DFT results

r2SCAN-D4/SMD//B3LYP-D4 run on aqueous Ga(OH)F(H2O)-NHGa(OH)2(H2O) + OH⁻ reaction (Ga–N cleavage, GaN cluster model), 3 further explicit waters, etchant at 1 mol/L, hydrolysis (remark: this method missed its lab check; includes the metal's uptake of water; the metal may hold too few waters; forms with a further bridge, which can be much lower, were left out) finished: Gibbs free energy of the reactant complex relative to the separated reactants at 25 °C = -52.6 kJ mol⁻¹, free energy change from the separate reactants to the Ga-N bond-breaking transition state at 25 °C = -0.6 kJ mol⁻¹, Gibbs free energy change from the separated reactants to the product complex at 25 °C = -64.8 kJ mol⁻¹
ωB97M-V/SMD//B3LYP-D4 run on Ge(OH)3–OGe(OH)3 + H3O⁺(aq) (Ge–O acid hydrolysis, GeO2 cluster model), 2 further explicit waters, etchant at 1 mol/L, associative path (remark: this method missed its lab check; probably too high, as the hydronium must stay beside the bond) finished: Gibbs free energy of the reactant complex relative to the separated reactants at 25 °C = 15.9 kJ mol⁻¹, Gibbs free energy of the first transition state (Ge-O bond formation) relative to the separated reactants at 25 °C = 38.3 kJ mol⁻¹, ΔG of the first intermediate (adduct) vs. separated reactants at 25 °C = 36.3 kJ mol⁻¹, Gibbs energy ΔG of the 2nd intermediate (addition complex) relative to the infinitely separated reactants at 25 °C = 40.4 kJ mol⁻¹, Gibbs free energy change from the separated reactants to the product complex at 25 °C = 22.9 kJ mol⁻¹
r2SCAN-D4/SMD//B3LYP-D4 run on aqueous cleavage of the Si-H bond of SiH-H on an edge of a ten-atom cage cut from silicon and capped with H, as on a (100) face (a cluster model of silicon) by HF2⁻ with NH4⁺, 3 further explicit waters, etchant at 1 mol/L, its parts already together, associative path (remark: this method missed its lab check) finished: Gibbs free energy of the reactant complex relative to the separated reactants at 25 °C = 34.9 kJ mol⁻¹, relative Gibbs free energy of TS1 (Si-F bond forming and 2 H transfers, 25 °C, separated reactants set to zero) = 74.0 kJ mol⁻¹, ΔGIM relative to the sum of the isolated reactants (adduct intermediate, T = 25 °C) = 60.9 kJ mol⁻¹, G_rel of the second TS (Si–H bond rupture with H transfer, 25 °C, zero at the isolated reactants) = 77.3 kJ mol⁻¹, Gibbs free energy change from the separated reactants to the product complex at 25 °C = -15.5 kJ mol⁻¹
PBE0-D3(BJ)/SMD//B3LYP-D4 run on Sc-N bond-breaking step in wet etching of ScN (modeled by the Sc(OH)F(H2O)-NHSc(OH)2(H2O) cluster) by liquid water, 3 further explicit waters, in pure water, hydrolysis (remark: this method missed its lab check; includes the metal's uptake of water; the metal may hold too few waters; forms with a further bridge, which can be much lower, were left out) finished: Gibbs free energy of the reactant complex relative to the separated reactants at 25 °C = -52.5 kJ mol⁻¹, Gibbs free energy of the TS relative to separated reactants, Sc-N cleavage with H transfer, at 25 °C = -5.4 kJ mol⁻¹, Gibbs free energy change from the separated reactants to the product complex at 25 °C = -119.0 kJ mol⁻¹
LC-ωPBE-D3(BJ)/SMD//B3LYP-D4 run on aqueous OH⁻ etching of the Si-O bond of Si(OH)3-OH, 4 further explicit waters, etchant at 1 mol/L, associative path (remark: this method missed its lab check) finished: Gibbs free energy of the reactant complex relative to the separated reactants at 25 °C = -4.0 kJ mol⁻¹, Gibbs free energy of the first transition state (Si-O bond formation) relative to the separated reactants at 25 °C = 45.7 kJ mol⁻¹, ΔGIM relative to the sum of the isolated reactants (adduct intermediate, T = 25 °C) = 15.8 kJ mol⁻¹, Gibbs energy at 25 °C of the second transition state, where the silicon–oxygen bond breaks, referenced to infinitely separated reactants = 43.4 kJ mol⁻¹, Gibbs free energy change from the separated reactants to the product complex at 25 °C = -4.8 kJ mol⁻¹
ωB97M-V/SMD//B3LYP-D4 run on aqueous-phase rupture of the Si-H bond of the Si model Si(SiH3)(OH)2-H by HF2⁻ accompanied by NH4⁺, 3 further explicit waters, etchant at 1 mol/L, its parts already together, associative path (remark: this method missed its lab check) finished: Gibbs free energy of the reactant complex relative to the separated reactants at 25 °C = 16.6 kJ mol⁻¹, Gibbs free energy of the first transition state (Si-F bond formation) relative to the separated reactants at 25 °C = 52.1 kJ mol⁻¹, ΔGIM relative to the sum of the isolated reactants (adduct intermediate, T = 25 °C) = 31.9 kJ mol⁻¹, free energy of the second transition state (Si–H bond breaking with 2 hydrogen transfers) with respect to the isolated reactants at 25 °C = 65.5 kJ mol⁻¹, Gibbs free energy change from the separated reactants to the product complex at 25 °C = -84.5 kJ mol⁻¹
LC-ωPBE-D3(BJ)/SMD//B3LYP-D4 run on oxidation of the Ge–Si bond in Ge(SiH3)3-SiH3 (a cluster model of SiGe) by aqueous H2O2 in the presence of HF, 3 further explicit waters, etchant at 1 mol/L, its parts already together, multistep oxidation (remark: this method missed its lab check) finished: Gibbs free energy of the reactant complex relative to the separated reactants at 25 °C = 24.8 kJ mol⁻¹, free energy of the intermediate before bond cleavage with respect to the isolated reactants at 25 °C = 109.7 kJ mol⁻¹, Gibbs energy of the second transition state relative to the separated reactants (Ge-O forms, Ge-Si breaks, O-O breaks and 2 H transfers, 25 °C) = 135.2 kJ/mol, Gibbs free energy change from the separated reactants to the product complex at 25 °C = -384.0 kJ mol⁻¹
LC-ωPBE-D3(BJ)/SMD//B3LYP-D4 run on aqueous oxidation of the Si-Si bond of Si(OH)3-Si(OH)3 (a cluster model of silicon) by peracetic acid, 3 further explicit waters, etchant at 1 mol/L, multistep oxidation (remark: this method missed its lab check) finished: Gibbs free energy of the reactant complex relative to the separated reactants at 25 °C = 11.0 kJ mol⁻¹, Gibbs free energy of the first transition state (Si-O bond formation) relative to the separated reactants at 25 °C = 92.3 kJ mol⁻¹, ΔGIM relative to the sum of the isolated reactants (adduct intermediate, T = 25 °C) = 75.0 kJ mol⁻¹, free energy of the second transition state (Si–O bond forming, Si–Si and O–O bonds breaking, hydrogen transfer) with respect to the isolated reactants at 25 °C = 97.0 kJ mol⁻¹, Gibbs free energy change from the separated reactants to the product complex at 25 °C = -580.7 kJ mol⁻¹